DFT results

Formula	Space group	System	Theory	Remark	Result
WMoB₄	R3̄m, no. 166	R3̄m ordering, 14% unlike pairs	PBEsol	-	DOS within ~0.4 eV of EF 0.284 states/eV per atom
Bi₂SbS₄	Imma, no. 74	-2% uniaxial deformation along [100]	r2SCAN	-	DOS within ~0.4 eV of EF 0.300 states/eV per atom
V₂Nb₂Ti₃N₇	R3m, no. 160	biaxially strained by +0.75% in the (0001) plane	r2SCAN	-	DOS within ~0.4 eV of EF 0.584 states/eV per atom; mean biaxial stress (tension positive) 3.429 GPa
Pb₂SnCd₃As₃Sb₃	Cm, no. 8	-	PBEsol+SOC	-	DOS within ~0.4 eV of EF 0.178 states/eV per atom
Magnéli phase Ti₉O₁₇	-	biaxially strained by +1% in the (010) plane	GFN1-xTB (tight binding)	-	DOS within ~0.4 eV of EF 0.907 states/eV per atom; strain energy Es 1.568 meV/atom; mean biaxial stress (tension positive) 2.518 GPa
SnReMo₂S₈	Pmm2, no. 25	Pmm2 ordering, 57% unlike pairs	HSE06+D3(BJ)	-	DOS within ~0.4 eV of EF 0.193 states/eV per atom
Al3B5N5As3	P3m1	on the lattice of Al3B5N5P3	rev-vdW-DF2	-	DOS within ~0.4 eV of EF 0.316 states/eV per atom
Pt5Al6	Immm	-	TM	-	DOS within ~0.4 eV of EF 0.314 states/eV per atom
Sn₂Ta₂S₇Se	P3m1, no. 156	at p = 2 GPa	rVV10	-	DOS within ~0.4 eV of EF 0.335 states/eV per atom
Ru2Ir9Co	P4/mmm	at 4.5 GPa	LDA	-	DOS within ~0.4 eV of EF 1.004 states/eV per atom; maximum atom-resolved spin moment 0.001 μB
NiCuSrP₂	F222, no. 22	I4̄m2 ordering	r2SCAN	-	DOS within ~0.4 eV of EF 0.320 states/eV per atom
Fe8Co4SiGe3	P-43m	-	PBEsol	-	DOS within ~0.4 eV of EF 0.629 states/eV per atom; electron spin polarization in an energy window around EF 2.42 %; Hill-averaged shear modulus GH 91.11 GPa; E_Hill 241.7 GPa; C11 293.8 GPa; C12 201.3 GPa
Pb₅Ir₂	C2/c, no. 15	-	PBEsol	-	DOS within ~0.4 eV of EF 0.532 states/eV per atom; Hill-averaged shear modulus GH 23.55 GPa; E_Hill 64.73 GPa; Poisson's ratio (Voigt–Reuss–Hill average) 0.374; aggregate compressional wave velocity VP 2.893 km/s; polycrystalline transverse sound velocity 1.296 km/s
In₅C₃As	P6₃mc, no. 186	-	HSE06	-	DOS within ~0.4 eV of EF 0.071 states/eV per atom
Hf2Sn3Te10	P-3m1	-	r2SCAN+rVV10	-	DOS within ~0.4 eV of EF 0.294 states/eV per atom
VHfO₄	P4̄2₁m, no. 113	in the HfNbO₄ lattice	PBEsol+SOC	-	DOS within ~0.4 eV of EF 0.386 states/eV per atom; maximum atom-resolved spin moment 1.019 μB; maximum absolute local orbital moment 0.028 μB
Sn₂Si₅	R3m, no. 160	in the Ge₂Si₅ lattice	PBEsol	-	DOS within ~0.4 eV of EF 0.114 states/eV per atom
Ga₁₂Nb	Im3̄, no. 204	-	BEEF-vdW	-	DOS within ~0.4 eV of EF 0.440 states/eV per atom
ZrHf₅Sc₂N₈	I4/mmm, no. 139	under biaxial strain of -3% in the (110) plane, other dimensions fixed	r2SCAN	-	DOS within ~0.4 eV of EF 0.262 states/eV per atom; strain energy Es 50.77 meV/atom; mean biaxial stress (tension positive) -25.27 GPa
PdAgB2F8	P-3m1	-	PBEsol	-	DOS within ~0.4 eV of EF 0.644 states/eV per atom
Bi₂Sc₆SbTe₃	C2/m, no. 12	biaxially strained by -3% in the (001) plane	MS1	-	DOS within ~0.4 eV of EF 0.505 states/eV per atom
LaCu4Sn2	I4/mcm	-	HISS	-	DOS within ~0.4 eV of EF 0.210 states/eV per atom
BiSnAu	P4̄3m, no. 215	-	r2SCAN	doubtful	DOS within ~0.4 eV of EF 0.484 states/eV per atom
NbTa₄CrC₆	P2/m, no. 10	-	r2SCAN+rVV10	-	DOS within ~0.4 eV of EF 0.298 states/eV per atom; electron spin polarization in an energy window around EF 2.26 %; maximum atom-resolved spin moment 2.348 μB